compound, system, theory, remark, "Fermi level, counted upwards from the conduction band minimum, at which the ion takes two electrons and parts into a neutral O vacancy and a distant ion (charge +1) [eV]"
"fluorine-on-oxygen substitutional defect in InGaZnO₄ (amorphous, low density, 5.53 g/cm³)", "oxygen site, nearest neighbors in the defect-free cell: Ga 1.83 Å, Zn 1.98 Å, In 2.16 Å, Zn 2.49 Å", DD-PBE0, a learned potential made the glass; not checked against measurements; one site in one model, 0.15